First-principles data

DFT-PBE predicts that ordered Hf₀.₅Ti₀.₅O₂ (space group I4₁/a) has a mean electronic relative permittivity of 5.797, a long-wavelength refractive index (mean over directions) of 2.408 and a birefringence (extraordinary less ordinary index) of -0.192. In experiments on Hf0.5Ti0.5O2 (orthorhombic, Pbcn), the refractive index is 2.2 (film, at 550 nm, annealed, XPS Hf:Ti 0.38:0.62).
DFT-PBEsol predicts that Sr2GaTaO6 (space group I4/m) has a mean electronic relative permittivity of 4.561, a long-wavelength refractive index (mean over directions) of 2.136 and a birefringence (extraordinary less ordinary index) of 0.015.